DFT results

At the optB88-vdW//rev-vdW-DF2 level, the reaction Rh(MeCp)(chd)* → Rh(MeCp)* + chd* on Rh(211) precovered with 1.7 (MeCp) per nm² (1.78 nm² cell, chd: 1,3-cyclohexadiene) (remark: the same calculation in rev-vdW-DF2 missed its lab check on clean surfaces' barriers; the layer has a lower arrangement that the search missed; DFT didn't follow the whole path) shows an energy of the activated complex relative to the reactant in the gas phase of -1.22 eV. According to r2SCAN+rVV10//rev-vdW-DF2, CH₃OH* decomposition to CH₂OH* and H* on the (110) face of molybdenum carrying 2.3 acetylacetonate groups per square nanometer (1.75 nm² cell, acac: acetylacetonate) (remark: the same calculation in rev-vdW-DF2 missed its lab check on clean surfaces' barriers; the layer has a lower arrangement that the search missed; the barrier may be too high, as the path starts above the reactants' lowest state; any barrier to entering the layer is left out) has an energy of the activated complex relative to the reactant in the gas phase of 0.04 eV. At the RPBE//rev-vdW-DF2 level, the reaction (CH3)3CNH2* → CH3C(CH2)(CH3)NH2* + H* on Ru(0001) precovered with 1.9 (Cp) per nm² (1.59 nm² cell) (remark: any barrier to entering the layer is left out) shows an energy of the activated complex relative to the reactant in the gas phase of 1.17 eV. According to rev-vdW-DF2, the reaction N2H4* → NH2NH* + H* on Ir(111) precovered with 1.9 (Cp) per nm² (1.61 nm² cell) (remark: this method missed its lab check on clean surfaces' barriers; the layer has a lower arrangement that the search missed; any barrier to entering the layer is left out) has an energy of the activated complex relative to the reactant in the gas phase of -0.60 eV.